DFT results

Within r²SCAN, spinel zinc aluminum sulfide(311) is found to have a specific surface energy of 0.69 J/m². The (10-2) surface of Sr2Bi4Ti5O18 in P1 was studied in r²SCAN, where its specific surface energy equals 1.12 J/m². The (11-1) surface of RbLiMoO4 in Cc was studied in r²SCAN (remark: may be polar), where its specific surface energy equals 0.49 J/m². Within r²SCAN+rVV10, the (211) surface of Ga4SnSb2Te in I-42m is found to have a specific surface energy of 0.67 J/m². AgSnF6(010) in P-1, #2 was studied in r²SCAN, where its specific surface energy equals 0.19 J/m². Cu2SiSeS2(010) in Imm2, #44 was studied in r²SCAN, where its specific surface energy equals 0.38 J/m². Within r²SCAN, HfTi2N2(105) in Immm, #71 is found to have a specific surface energy of 2.20 J/m². Within r²SCAN, C-type aluminium metaphosphate(021) in Cc, #9 (remark: may be polar) is found to have a specific surface energy of 1.20 J/m². The (001) surface of BaPd4Bi2 in I4/mcm was studied in r²SCAN, where its specific surface energy equals 0.78 J/m². Within r²SCAN, InGeTe3(10-12) in P-31m, #162 is found to have a specific surface energy of 0.14 J/m². pyrochlore scandium digermanate(110) was studied in r²SCAN+rVV10, where its specific surface energy equals 1.80 J/m². Within r²SCAN, ordered CuAlTe1.5S0.5(11-1) in C2, #5 is found to have a specific surface energy of 0.41 J/m². The (201) surface of PrPd4Sb2 in P42/mnm was studied in r²SCAN, where its specific surface energy equals 1.08 J/m². Within r²SCAN+rVV10, RhSnS(010) in P2_1/c, #14 is found to have a specific surface energy of 1.35 J/m². Ca7SnN6(112) in Ibam, #72 was studied in r²SCAN, where its specific surface energy equals 1.13 J/m². Ti4Ga5(101) in I4/mmm, #139 was studied in r²SCAN, where its specific surface energy equals 1.70 J/m².